Computed values

(001) CuCl<sub>2</sub> surface, reaction Cu* + CO(g) → Cu(CO)* at a top Cu atom (originally bonded to 4 Cl), 1.67 nm² cell
functional: RPBE//r2SCAN+rVV10
remark: not checked against measurements; a lower magnetic state may exist; an electron also moves, which the equation doesn't show; its electronic state is in doubt
reaction energy of the ligand's uptake: 0.20 eV

the reaction RuCp2* → Ru(cyclo[CCHCHCHCH])(Cp)* + H* on Ru(0001) precovered with 7.5 H per nm², 1.59 nm² cell
functional: rev-vdW-DF2
remark: this method missed its lab check on clean surfaces' barriers
activation barrier from the adsorbed reactant: 0.20 eV
energy of the transition state less that on the clean surface, both relative to the gas: 0.03 eV

pristine Pt(111), reaction Hf(NEtMe)4 → C12H31HfN4* + H* (by C-H scission; Hf(NEtMe)4 = tetrakis(ethylmethylamido)hafnium), 1.07 nm² cell, gas at 10 Pa
functional: transition-state theory on r2SCAN+rVV10
remark: this method missed its lab check on sticking probabilities; assumes that the H is carried off; crowded by its periodic images; its electronic state is in doubt; with estimated vibrations
log10 of the net rate per site in s⁻¹, ignoring competing reactions (150 °C): 4.1
log10 of the net rate per site in s⁻¹, ignoring competing reactions (250 °C): 4.1
log10 of the net rate per site in s⁻¹, ignoring competing reactions (350 °C): 4.0
log10 of the net rate per site in s⁻¹, ignoring competing reactions (450 °C): 4.0

elementary step CHCHO* + * → CHCO* + H* on Cu(111)
functional: optB88-vdW//rev-vdW-DF2
remark: the same calculation in rev-vdW-DF2 missed its lab check
activation barrier from the adsorbed reactant: 1.05 eV